First-principles data

dissociation of adsorbed SiClOH into adsorbed OH and adsorbed SiCl on the Ru/Si-terminated (110) surface of CsCl-type RuSi by rev-vdW-DF2 → O-Si bond length in the transition state (breaking bond) 2.25 Å, rigid-slab imaginary frequency at the first-order saddle point, given as a positive number 196 cm⁻¹, net Bader charge on the adsorbate in the activated complex -0.21 e, ZPE correction to E_a,fwd -0.02 eV
amorphous-phase InGaZnO₄, O atom (bonded to 1 In and 2 Ga; to 1 In, 2 Ga and 1 Zn without the defect; 2.83 Å from the defect) at an O vacancy (charge +2; the missing O was bonded to 1 In, 1 Ga and 2 Zn; nearest metals Zn at 2.2 Å, Zn at 2.4 Å, In at 2.4 Å, Ga at 3.0 Å and In at 3.6 Å) by DFT-r2SCAN (remark: not checked against measurements; a learned potential made the glass; includes a lasting rearrangement of the glass; without the cell's charged background, about 0.2 eV higher per unit of positive charge; with the core hole its sign may differ) → O 1s binding energy shift without final-state effects, relative to the O average in the defect-free film 0.35 eV, ΔE_B(O 1s, initial state) with respect to the same site in the defect-free cell -0.05 eV